Calculated properties

bond scission of adsorbed SiH₃F that gives SiH₂F* and H* on molybdenum (111); harmonic transition-state theory on optB88-vdW//rev-vdW-DF2 (remark: the same calculation in rev-vdW-DF2 missed its lab check on barriers; it probably has a faster way to split); base-10 logarithm of the forward reaction rate constant in s⁻¹ at 200 °C 12.7; base-10 logarithm of the forward reaction rate constant in s⁻¹ at 300 °C 12.7; base-10 logarithm of the forward reaction rate constant in s⁻¹ at 400 °C 12.8; 300 °C reverse rate constant per site at unit coverages, log10(k/s⁻¹) 0.7; log10 of the probability of reaction per surface impingement from the gas at 300 °C 0.0
the reaction CHCO* → CH* + CO* on Ru(10-11); harmonic transition-state theory on RPBE//rev-vdW-DF2; base-10 logarithm of the forward reaction rate constant in s⁻¹ at 200 °C 11.7; base-10 logarithm of the forward reaction rate constant in s⁻¹ at 300 °C 12.1; base-10 logarithm of the forward reaction rate constant in s⁻¹ at 400 °C 12.3; 300 °C reverse rate constant per site at unit coverages, log10(k/s⁻¹) -1.1
bond scission of adsorbed CH₂CHCH that gives CH₂CHC* and H* on rhodium (111); harmonic transition-state theory on optB88-vdW//rev-vdW-DF2 (remark: the same calculation in rev-vdW-DF2 missed its lab check on barriers); base-10 logarithm of the forward reaction rate constant in s⁻¹ at 200 °C 9.9; base-10 logarithm of the forward reaction rate constant in s⁻¹ at 300 °C 10.4; base-10 logarithm of the forward reaction rate constant in s⁻¹ at 400 °C 10.8; 300 °C reverse rate constant per site at unit coverages, log10(k/s⁻¹) 8.4